First-principles data

| formula | space group | system | theory | remark | ΔE_f [eV] |
|---|---|---|---|---|---|
| MgO | Fm-3m | neutral O vacancy, 32-atom cell, O-rich | SevenNet-0 (machine-learned potential) | - | 7.2 |
| chalcopyrite BeSiN2 | - | neutral Si vacancy, relative to the pure elements, supercell of 32 atoms | r2SCAN | - | 9.7 |
| hcp Os | - | neutral lattice vacancy, relative to the pure elements, supercell of 36 atoms | PET-MAD-S 1.6 (machine-learned potential) | - | 3.1 |
| ordered In0.5Ga1.5O3 | Cm | neutral In antisite on the Ga site (site 2 of 3), relative to the pure elements, supercell of 30 atoms | RPBE | doubtful: it includes the strain energy of another functional's geometry | 1.9 |